Tricarbonyl(trimethylenemethane)ruthenium adsorbed on a full inhibitor layer of benzotriazole (bound by benzotriazole + OH* → C6H4N3* + H2O; 2.1 per nm²), less one molecule per cell, on amorphous SiO$_2$ with 4.1 OH/nm² (lateral cell area: 1.45 nm²) was studied in optB88-vdW//r²SCAN+rVV10 (remark: not checked against measurements; one patch of a glass that a learned potential made; the reference layer relaxed to a lower form; the slab has a lower form), where its adsorption energy of the intact molecule, negative when bound equals -0.95 eV.
A S atom occupying an O lattice site ($\mathrm{S_{O}}$) in GaInO$_4$Zn in P2/m (Ga and Zn ordered in rows, charge +3, spin 1/2, on the O site with 3 In and 1 Zn at a mean 2.12 Å, about C1 symmetry, nucleus: O with 1 S at 1.63 Å, 1 Ga at 1.98 Å and 1 Zn at 2.19 Å, 1.63 Å from the atom with the most spin) was studied in HSE06 hybrid DFT (remark: this charge is never the stable one), where its ¹⁷O principal hyperfine coupling constant (smallest in magnitude) equals 4.04 MHz, its oxygen-17 hyperfine interaction tensor eigenvalue with the middle absolute value equals 6.26 MHz, its principal component of A(¹⁷O) with the largest absolute value equals -36.6 MHz and its core correction A$_{1c}$ to the ¹⁷O Fermi-contact hyperfine coupling equals 10.3 MHz.